crystal, space group, system, method, remark, result
"fluorinated monoclinic ZrO2(-111), with 18.0 F per nm²", -, "reaction Zr* + 4 F* → Zr vacancy + ZrF4(g) at a top Zr atom (originally bonded to 6 F; already out on the surface, 6.4 Å from its lattice site), in a rebuilt form of the surface, 1.33 nm² cell", ωB97M-V//r²SCAN+rVV10, "not checked against measurements; the surface has many rebuilt forms, and lower ones may exist; the surface is metastable, as it has a lower form", energy required for desorption of the etch product 2.53 eV
ZnInGaO₄, "R3m, no. 160", "K-for-In substitution (K_In), ordered model, charge -2, no free-carrier scattering, 1e20 defects/cm³", r²SCAN + T-matrix and Boltzmann transport, "this method missed its lab check on dopants that give free carriers; the defect's scattering is probably a little low; the real, disordered material conducts heat much less well", average defect scattering rate of 0.5 THz phonons from the force-constant difference alone 0.026 ns⁻¹; average defect scattering rate of 1 THz phonons from the force-constant difference alone 0.44 ns⁻¹; average defect scattering rate of 1.5 THz phonons from the force-constant difference alone 52 ns⁻¹; average defect scattering rate of 2 THz phonons from the force-constant difference alone 9.1 ns⁻¹; average defect scattering rate of 3 THz phonons from the force-constant difference alone 64 ns⁻¹; average defect scattering rate of 4 THz phonons from the force-constant difference alone 81 ns⁻¹
reaction [Hf(C₂O₄)₂(OH)₂(H₂O)]²⁻ + C₂H₂O₄ ⇌ [Hf(C₂O₄)₃(H₂O)₂]²⁻ + H₂O in aqueous solution, -, "ligand, in any protonation state: oxalate", ωB97M-V/SMD//B3LYP-D4 with no outer waters, "not checked against measurements, and ωB97M-V/SMD's mean absolute error on binding constants is 9.3 log units", logarithmic equilibrium constant log K at 25 °C 14.5; standard Gibbs free energy change for the reaction at 25 °C -82.7 kJ mol⁻¹
second saddle point on the pathway for aqueous-phase Si–N cleavage by H₃PO₄ in a Si(OH)₃–NHSiH₃ cluster representing silicon nitride, -, "4 further explicit waters, etchant at 1 mol/L, associative path; at this point: Si-N breaks", ωB97M-V/SMD//B3LYP-D4, -, Wiberg bond index (WBI) for the Si-N bond to the departing group 0.19; IAO charge on the central Si atom 1.90 e; leaving N atom charge (IAO) -0.99 e
interstitial N in the subsurface of Co/Si-terminated CoSi(100), -, "1.3 N atoms/nm², most stable site up to 2.15 Å deep", rev-vdW-DF2, this method missed its lab check on pure metals, ΔE relative to on-surface N 1.48 eV
a-InGaZnO (In:Ga:Zn = 10:1:1), -, "O atom (bonded to 3 In and 1 Zn; 2.87 Å from the defect) at interstitial H (charge -1; as H on metal; nearest metals In at 1.8 Å, Zn at 2.7 Å, In at 2.9 Å, In at 3.3 Å and Ga at 3.3 Å)", r2SCAN, such values missed their lab check; a learned potential made the glass; the structure isn't a minimum in HSE06; usually not the lowest form at this charge, ¹⁷O quadrupole coupling C_Q (eQV_zz/h) 1.73 MHz; electric field gradient asymmetry parameter 0.77
SiC, "F4̄3m, no. 216", "substitutional In on the Si site at the C-core 90° Shockley partial, Burgers vector 1/6⟨112⟩, line along ⟨110⟩, glide plane (111), core structure: glide set, with the double-period reconstruction, one defect per 12.3 Å of line", r2SCAN, not checked against measurements, (0/-1) transition level above the bulk valence band maximum for the defect in bulk material 0.29 eV
initially clean Mo(100) with 7.6 F atoms added per nm², -, "recoil ejection of F from the surface, kick along the outward normal to the F atom, which has 2 F-Mo bonds to the surface and lies 0.01 Å below the highest atom, 0.79 nm² cell at 0 K", r2SCAN, this method missed its lab check on differences between elements' cohesive energies, energy required to fully detach neutral F without re-optimisation of any atomic positions 5.59 eV
Au substituting for Ru in amorphous Ru₇₀Ta₃₀, -, mean over sites, PBEsol on r²SCAN geometries, the same calculation in r2SCAN missed its lab check; a learned potential made the glass; only 2 sites gave a value; sites were chosen for an easy hop of the host's atom, "vacancy-assisted diffusion activation energy measured from the Ru self-diffusion value (difference of migration barriers, less the binding to the vacancy) -0.59 eV"
"first transition state of H₃PO₄-mediated Si-N bond cleavage in Si(NHSiH₃)(OH)₂-NHSiH₃ (silicon nitride cluster) with H₃O⁺ present, in water", -, "3 further explicit waters, etchant at 1 mol/L, its parts already together, associative path; at this point: Si-O forms", ωB97M-V/SMD//B3LYP-D4, -, Wiberg bond index (WBI) for the Si-N bond to the departing group 0.81; IAO charge on the central Si atom 1.83 e; leaving N atom charge (IAO) -1.19 e; Wiberg bond index (WBI) for the incipient Si–O bond 0.17
"W transport along the coincidence interface of Ru(0001) with TiN(111), Ti-terminated", -, "matched at 16:13 surface cells, rotated by 13.9°, TiN strained by 0.3% and 0.3%", RPBE, the same calculation in r2SCAN missed its lab check; an idealized interface, energy of W in the substitutional position above its ground-state configuration there 0.00 eV; E(W_Ru + V_Ru pair) − E(most stable W state there) 1.58 eV
an O dangling bond (backed by one Si) near the interface of amorphous SiO2 on monolayer MoS2, -, "1.6 Å into the amorphous SiO2 from interface 1, total charge 0, reaction: O-H + H′2 → O-H′ + HH′", RPBE, one path at one site in one model; the same calculation in HSE06 missed its lab check, "reactant-state energy measured from the neutral passivated site and a gas-phase H₂ molecule at infinite separation 0.03 eV; E_TS − [E(neutral passivated site) + E(H₂, gas)] 2.10 eV; FS energy vs. lone neutral passivated center and H₂(g) 0.03 eV"
amorphous In-Ga-Zn oxide (In:Ga:Zn = 1:1:2), -, "Ga atom (bonded to 4 O; 3.51 Å from the defect) at an O vacancy holding one H (charge -1; as H on metal; the missing O was bonded to 1 In, 1 Ga and 2 Zn; nearest metals In at 1.7 Å, Zn at 2.1 Å, Zn at 2.2 Å, Ga at 2.6 Å and Ga at 3.5 Å)", r2SCAN, "such values missed their lab check; a learned potential made the glass; metals trap two of the electrons, and in HSE06 such forms are almost never as stable as charge +1", ⁷¹Ga quadrupole coupling constant (C_Q) 24.9 MHz; electric field gradient asymmetry parameter 0.50
otherwise bare Ge(001)-(2×1), -, "reaction Si2H5* → SiH(SiH3)* + H* (decomposition of an adsorbed fragment; the group's H moves to a surface Ge atom that is bonded to its site, and its Si atom bonds to a surface Ge atom that is bonded to its site) at neighbouring atoms of two dimers in one row (Ge-Si2H5 and Ge-H), 2.56 nm² cell", r²SCAN+rVV10, "this method missed its lab check on barriers; a state with two lone dangling bonds may have a lower, spin-polarized form", activation barrier from the start of the path 0.63 eV; activation energy of the reverse reaction 0.48 eV
amorphous In-Ga mixed oxide with a molar In-to-Ga ratio of 1:2, -, "O atom (neighbours Ga at 1.88 Å (which has 4 O), Ga at 1.94 Å (4 O), In at 2.23 Å (6 O), In at 2.31 Å (6 O)), defect-free, quenched sample 3, 1 eV broadening, energy scale calibrated to ZnO's measured peak", r²SCAN with a full core hole, not checked against measurements; a learned potential made the glass, O K-edge XAS peak cross-section (1st of 2 peaks) 1.47 Mb; σ_abs at O K-edge peak 2 of 2 1.02 Mb
GaN, "P6₃mc, no. 186", "N-site O at an a-type TED, Burgers vector 1/3⟨11-20⟩, line along [0001], glide plane (1-100), core structure: 8 ring, one defect per 10.4 Å of line", r2SCAN, "this method missed its lab check in Si; the clean core has a lower form, which was corrected for", "defect–dislocation binding energy at E_F = E_V + 0.5 eV, positive for attraction 1.14 eV; defect–dislocation binding energy at E_F = E_V + 2.03 eV, positive for attraction 2.37 eV"
amorphous In-Zn mixed oxide with a molar In-to-Zn ratio of 1:3, -, "O atom (bonded to 1 In and 3 Zn; 3.37 Å from the defect) at an O vacancy (charge +2; the missing O was bonded to 4 Zn; nearest metals Zn at 1.9 Å, Zn at 2.1 Å, Zn at 2.4 Å, Zn at 2.9 Å and Zn at 2.9 Å)", r2SCAN, such values missed their lab check; a learned potential made the glass, ¹⁷O quadrupole coupling C_Q (eQV_zz/h) -2.93 MHz; electric field gradient asymmetry parameter 0.81
C_O accompanied by added F near the interface of an a-SiO₂ layer on a-InGaZnO₄ (model #2), -, 3.7 Å into the amorphous InGaZnO4 from interface 1, HISS, one site in one model; shallow levels aren't counted; includes a wider rearrangement of the stack, preferred charge state for a Fermi level at the valence band top of amorphous InGaZnO₄ 5 e; thermodynamically stable charge state for E_F at the a-InGaZnO₄ CBM 3 e
amorphous In-Zn mixed oxide with a molar In-to-Zn ratio of 1:5, -, "Zn atom (bonded to 4 O; to 5 O without the defect; 3.23 Å from the defect) at interstitial H (charge -1; as H on metal; nearest metals Zn at 1.6 Å, Zn at 1.7 Å, Zn at 2.9 Å, Zn at 3.2 Å and Zn at 3.2 Å)", r2SCAN, "not checked against measurements; a learned potential made the glass; usually not the lowest form at this charge; includes a lasting rearrangement of the glass; without the cell's charged background, about 0.2 eV higher per unit of positive charge; with the core hole its sign may differ", Zn 1s BE shift (initial state only) vs. mean Zn BE of the defect-free film -0.23 eV; initial-state Zn 1s core-level shift (CLS) from the same atom's binding energy in the pristine structure 0.10 eV
bare rutile TiO2(110), -, "ordered monolayer of the thiol C12H23F3S (R-SH → RS* + H*, R = 12,12,12-trifluorododecyl, H* on a surface anion), 2.61 molecules per nm², 1 per cell", rev-vdW-DF2, this kind of calculation missed its lab check; sensitive to the slab's thickness; such changes were mostly too negative, "work function shift relative to the uncoated surface, from the vacuum potential step in the absence of band bending -0.34 eV"
cubic SrTiO₃, "Pm3̄m, no. 221", Ag-for-Ti substitution (Ag_Ti), r²SCAN with HSE06 band edges, less sure for a partly filled d or f shell; a charge may not be stable; the host's gap is unsure, (+1/0) CTL above the VBM 1.16 eV; (+1/0) CTL below the CBM 2.17 eV; (0/-1) CTL above the VBM 1.22 eV; (0/-1) CTL below the CBM 2.11 eV
"β-Ga₂O₃(010), hydroxylated, terminal OH 5.8 nm⁻², bridging OH 5.8 nm⁻²", -, "reaction O-GaEt2* + N2O → O-GaEt(OEt)* + N2 (oxidant's insertion; following O-H* + GaEt3 → O-GaEt2* + C2H6; the grafted Ga is bonded to one O and one OH of the surface), 1.37 nm² cell", r²SCAN+rVV10, not checked against measurements, "adsorption energy prior to reaction, negative for binding -0.42 eV; energy change on going from the separated reactants to the separated products -3.21 eV; best-site reaction energy including product desorption, from separated reactants to separated products (best of the sites found) -3.73 eV; energy of reaction from isolated reactants to adsorbed products, before any product desorbs -3.42 eV; E_des of the gaseous product 0.22 eV"
"Si(100)-(2×1), with one H on each dimer atom", -, "one impact of a neutral 50 eV Ar atom, incident at 55° from the normal, on a line that passes 1.07 Å from H 1.4 Å above the top and 1.85 Å from Si at the top, slab at 0 K", r²SCAN molecular dynamics, "one trajectory, not a mean", final kinetic energy E_k of the atoms left behind after a 370 fs simulation 8.93 eV; ΔPE at the last time step (370 fs) 20.21 eV; heat carried away to the surrounding material via damping during the entire 370 fs simulation 9.95 eV
W(110) with half a monolayer of O adsorbed at three-fold hollows in a (2×1) pattern, -, "N atom (in C6H18HfN3; bonded to 2 C and Hf; one of 2 alike) of the adsorbed product of the step Hf(NMe2)4 → Hf(NMe2)3* + NMe2*, coverage 0.88 per nm²", r²SCAN ΔSCF on r²SCAN+rVV10 geometries, not checked against measurements; the product may have lower forms; the hole is probably overscreened in this small cell, "work-function-corrected N 1s BE shift (adsorbate-free surface Φ added) relative to N bonded to 2 C and Hf in gas-phase TDMAHf 0.13 eV; final-state (screening) part of the N 1s shift (relative to N bonded to 2 C and Hf in gaseous Hf(NMe2)4, after adding the adsorbate-free surface's work function) -1.48 eV"